Calculations on the (1 0 0) surface plane of Ni3GeSe4 (I-42m, no. 121) (8.1 Å film) with HISS yield an electronic DOS in a window of about ±0.2 eV centered on the Fermi energy of 0.432 states/eV per atom. Calculations on a neutral O-site vacancy (VO) (site 5 of 5) in H4MnPO5F (P-1, no. 2) (24-atom cell) with HSE06 yield a calculated widest DOS gap near the Fermi level E_F of 4.884 eV, a calculated gap between the highest occupied and lowest unoccupied levels of 4.884 eV, a net magnetic moment of the simulation cell (spin only) of 10 μB and a maximum spin magnetic moment on a single atom of 4.624 μB. Calculations on the (10-10) surface of Nb2Co3Ge (P63/mmc) (12.6 Å film) with PBEsol yield a γ_surf of 3.06 J m-2. With HSE06+D3, we obtain for Sn2CdHgSe4 (Pm, no. 6) a volumetric mass density of 5.836 g cm⁻³, an average nearest-neighbor distance ⟨d_NN⟩ of 2.657 Å, a mean nearest-neighbour (NN) distance of mercury for a coordination number of 4 of 2.650 Å and a mean nearest-neighbour (NN) distance of cadmium for a coordination number of 4 of 2.656 Å. With LDA, we obtain for an As substitutional on Te (AsTe) in 2H-tungsten telluride (1 in 16) (remark: doubtful: it includes the strain energy of another functional's geometry) a substitutional energy of 0.54 eV. Calculations on a (110) thin film of Co3Pt2Al (about 8 Å thick ({110} on the underlying tetragonal axes)) with PBEsol yield an E_vac − E_F of 5.06 eV. Calculations on MgHg3STe3 (Cm) with PBEsol yield an atomic volume of 31.6 Å3/atom. Calculations on the (0 1 0) surface plane of CaAuBiSe3 (P21/m, no. 11) (8.1 Å film) with HSEsol yield a calculated E_gap of 1.79 eV. With MS2, we obtain for Cr2Ru (Fd-3m, no. 227) an electronic DOS in a window of about ±0.4 eV centered on the Fermi energy of 0.807 states/eV per atom. With r²SCAN+SOC, we obtain for the (11-20) surface plane of Li2CaAg2P2 (R-3m, no. 166) (10.6 Å film) (remark: doubtful: it includes the strain energy of another functional's geometry) a γ_surf of 0.92 J m-2. With PBEsol+DMFT, we obtain for a vanadium substitutional on Cd in Cd2HgTe3 (C2, no. 5) (25% V) a maximum dynamically screened moment of a d shell in the paramagnetic state of 3.138 μB and a maximum short-time (τ = 0) d-shell moment of 3.329 μB. Calculations on a W substitutional on Mo (WMo) in D019 MoCo3 (25% W) with PBEsol yield a lattice constant a of 5.041 Å, a unit-cell edge length c of 4.033 Å, an average of the 12 shortest interatomic distances from the doping site of 2.518 Å and a lattice volume change on a per-atom basis of 0.161 %.